First-principles data

DFT-r2SCAN gives the Vac_O defect in MgO (Fm-3m) (charge 0, atom: Mg with 5 O at 2.09 to 2.11 Å, 2.1 Å from the defect) (remark: leaves out electrons in basins with no nucleus) a QTAIM atomic charge of Mg in the ground state of 1.63 e and a Mg Bader charge variation ΔQ with respect to the perfect lattice of -0.04 e.